Relaxed structures from a DFT study of the etch step *W + *OH + HCl(g) → *W-Cl + H2O(g) (HCl turning OH into H2O; once the site has reacted with 1 HCl) on W(110), with half a layer of O in threefold hollows (2×1)

They can include metastable forms and reference structures, such as a clean host or a free molecule. Learned potentials proposed many of the starting structures, and made any amorphous part.

A slab (Cl2O7W64), relaxed in r2SCAN+rVV10 with the first 32 atoms held:
73
Lattice="10.9511 0 0 -3.6504 10.3248 0 0 0 25" pbc="T T F"
W 0.913 1.291 6
W 3.65 1.291 6
W 6.388 1.291 6
W 9.126 1.291 6
W 0 3.872 6
W 2.738 3.872 6
W 5.475 3.872 6
W 8.213 3.872 6
W -0.913 6.453 6
W 1.825 6.453 6
W 4.563 6.453 6
W 7.301 6.453 6
W -1.825 9.034 6
W 0.913 9.034 6
W 3.65 9.034 6
W 6.388 9.034 6
W 0 0 8.235
W 2.738 0 8.235
W 5.476 0 8.235
W 8.213 0 8.235
W -0.913 2.581 8.235
W 1.825 2.581 8.235
W 4.563 2.581 8.235
W 7.301 2.581 8.235
W -1.825 5.162 8.235
W 0.913 5.162 8.235
W 3.65 5.162 8.235
W 6.388 5.162 8.235
W -2.738 7.744 8.235
W 0 7.744 8.235
W 2.738 7.744 8.235
W 5.475 7.744 8.235
W 9.112 1.308 10.449
W 0.906 1.302 10.494
W 3.635 1.298 10.463
W 6.378 1.305 10.499
W -0.007 3.88 10.495
W 2.725 3.879 10.468
W 5.466 3.883 10.503
W 8.191 3.89 10.456
W -0.924 6.454 10.484
W 1.808 6.466 10.465
W 4.551 6.464 10.505
W 7.279 6.46 10.456
W -1.829 9.039 10.495
W 0.906 9.042 10.487
W 3.636 9.045 10.508
W 6.374 9.05 10.45
W 3.52 5.265 12.646
W 5.339 0.101 12.699
W 10.85 0.093 12.651
W 1.839 2.554 12.726
W 4.472 2.632 12.667
W 7.322 2.553 12.7
W 9.944 2.671 12.656
W 0.927 5.133 12.716
W 6.408 5.127 12.741
W 9.023 5.267 12.652
W -0.017 7.732 12.721
W 5.485 7.726 12.678
W 2.697 7.76 12.726
W 8.11 7.826 12.658
W -0.935 10.316 12.706
W 4.583 10.31 12.688
O 6.864 0.932 13.845
O 4.179 8.709 13.843
O 1.311 0.917 13.859
O 5.908 3.427 13.85
O 0.407 3.485 13.855
O -0.486 6.031 13.865
O -1.451 8.667 13.851
Cl 5.062 6.009 14.607
Cl 1.454 8.613 14.681

A slab (Cl2O7W64), relaxed in r2SCAN+rVV10 with the first 32 atoms held:
73
Lattice="10.9511 0 0 -3.6504 10.3248 0 0 0 25" pbc="T T F"
W 0.913 1.291 6
W 3.65 1.291 6
W 6.388 1.291 6
W 9.126 1.291 6
W 0 3.872 6
W 2.738 3.872 6
W 5.475 3.872 6
W 8.213 3.872 6
W -0.913 6.453 6
W 1.825 6.453 6
W 4.563 6.453 6
W 7.301 6.453 6
W -1.825 9.034 6
W 0.913 9.034 6
W 3.65 9.034 6
W 6.388 9.034 6
W 0 0 8.235
W 2.738 0 8.235
W 5.476 0 8.235
W 8.213 0 8.235
W -0.913 2.581 8.235
W 1.825 2.581 8.235
W 4.563 2.581 8.235
W 7.301 2.581 8.235
W -1.825 5.162 8.235
W 0.913 5.162 8.235
W 3.65 5.162 8.235
W 6.388 5.162 8.235
W -2.738 7.744 8.235
W 0 7.744 8.235
W 2.738 7.744 8.235
W 5.475 7.744 8.235
W 9.113 1.302 10.442
W 6.376 9.046 10.446
W 0.914 1.296 10.49
W 3.639 1.299 10.485
W 6.371 1.303 10.508
W -0.007 3.88 10.493
W 2.727 3.876 10.466
W 5.465 3.888 10.509
W 8.192 3.894 10.461
W -0.921 6.461 10.498
W 1.81 6.463 10.452
W 4.561 6.458 10.505
W 7.276 6.467 10.459
W -1.837 9.033 10.489
W 0.896 9.044 10.475
W 3.632 9.047 10.496
W 10.86 0.092 12.648
W 9.934 2.664 12.643
W 3.526 5.239 12.639
W 5.402 0.033 12.709
W 1.801 2.565 12.708
W 7.32 2.552 12.691
W 4.447 2.671 12.705
W 0.937 5.142 12.716
W 6.411 5.129 12.744
W 9.022 5.265 12.668
W 0.013 7.725 12.71
W 5.473 7.721 12.693
W 2.661 7.81 12.669
W 8.115 7.833 12.66
W -0.921 10.305 12.736
W 4.601 10.302 12.683
O 6.921 0.915 13.838
O 0.396 3.495 13.849
O -0.491 6.059 13.848
O 4.088 8.697 13.838
O 1.29 0.924 13.853
O 5.962 3.456 13.864
O -1.399 8.61 13.875
Cl 5.04 6.021 14.59
Cl 4.188 0.848 14.702
